First-principles data

Q: What does RPBE//rev-vdW-DF2 give for SiCl<sub>2</sub>OCH(CH<sub>3</sub>)<sub>2</sub>(ads) on Si-terminated TiSi<sub>2</sub>(111), C54 phase (remark: the same calculation in rev-vdW-DF2 missed its lab check)?
A: The formation energy w.r.t. CH<sub>4</sub>(g), H<sub>2</sub>O(g), SiH<sub>4</sub>(g), HCl(g) and H<sub>2</sub>(g) is 0.45 eV.

Q: What does RPBE//r2SCAN+rVV10 give for the removal of one surface atom as Rh(g) on clean Rh(111) surface (0.75 nm^2 surface supercell) (remark: not checked against measurements; an upper bound; its electronic state is in doubt; r2SCAN+rVV10's magnetism here may be an artefact)?
A: The removal energy at the easiest site found, with any ligands taken from the surface is 6.11 eV.

Task: estimate the PBE0-D3(BJ)//ωB97X-D3(BJ) result for the reactant complex of the gas-phase reaction Ru(EtCp)(dmpd) + Si(OH)4 → Ru(OSi(OH)3)(dmpd) + EtCpH (singlet; second reactant: a molecular model of a silanol, in a model with no Si-H; surface modeled: silica; EtCpH: 1-ethylcyclopentadiene, dmpd: 2,4-dimethylpentadienyl) (remark: not checked against measurements).
Answer: H − H(separated reactants) at 298 K -37.8 kJ mol⁻¹

Task: estimate the a collision-limit estimate on CCSD(T)//PBE0-D3(BJ) result for the gas-phase reaction [GaMe2(NEtMe)]2 → 2 GaMe2(NEtMe) (remark: not checked against measurements).
Answer: log10 of an upper bound on the high-pressure rate constant in s⁻¹ at 200 °C 0.1, log10 of an upper bound on the high-pressure rate constant in s⁻¹ at 300 °C 3.7 and log10 of an upper bound on the high-pressure rate constant in s⁻¹ at 400 °C 6.2